Computed values

VHf₂NbC₄ (C2/m), (010) surface, 4.7 Å thick layer by optB88-vdW -> calculated energy gap 0.00 eV
Ge2As2Te5 (P-3m1), Bi substituting for As, 1 in 8 by rev-vdW-DF2 -> substitution energy -0.36 eV
YbPdPb (P6̄2m), zirconium replacing ytterbium (Zr_Yb), 1 out of 9 by PET-OMat-S (machine-learned potential) -> substitution energy 0.97 eV
LiNbO3-type ZnGeO3 (R3c), Fe substituting for Ge, 1 in 8 by r2SCAN+rVV10 -> total spin moment ms of the cell 4 Bohr magnetons, largest on-site spin moment 3.443 Bohr magnetons
Sc₄CNO₂ (I4/mmm) by PBEsol -> cell volume per atom 11.2 Å3/atom
LaPtRhGe₂ (P4/nmm), (100) surface, 8.5 Å thick layer by BEEF-vdW -> work function Φ 4.20 eV
CaMgF₄, (001) slab, around 8 Å in thickness, indices relative to the ordered structure's axes, outermost F exchanged for H by HSE06 -> calculated energy gap 5.61 eV
V₂Ti₂O₇ (C2/m), niobium replacing titanium (Nb_Ti), 1 out of 6 by PBEsol -> density of electronic states g(E) within roughly 0.4 eV on either side of the Fermi level 0.488 states/eV per atom, spin polarization P close to the Fermi level 85.42 %, total spin moment ms of the cell 13 Bohr magnetons, largest on-site spin moment 1.630 Bohr magnetons